Within DFT (r2SCAN), LaLi3Se6Y2 (No. 12) is found to have an energy above the convex hull of 16 meV/atom, a cohesive energy (E_coh) of 4.63 eV per atom and a volumetric mass density of 4.64 g/cm3.

Within r2SCAN+rVV10, Ba2HfAs3 (Cmcm) is found to have a closest Hf–As contact distance of 2.51 Å and a closest Ba–As contact distance of 3.29 Å.

Within DFT (r2SCAN), Fe4MnTi3 (No. 123) is found to have a density of electronic states at εF of 0.62 per eV per atom.

Within r2SCAN+rVV10, the 99Ru Mössbauer spectrum of C16H18RuS2 (P-1) is found to have an isomeric shift of ruthenium referred to Ru metal of -0.54 mm/s, a nuclear quadrupole coupling constant of ruthenium of 0.33 mm/s, a Vzz at the Ru nucleus of 4.20 ×10²¹ V/m² and a quadrupole asymmetry parameter for ruthenium of 0.97.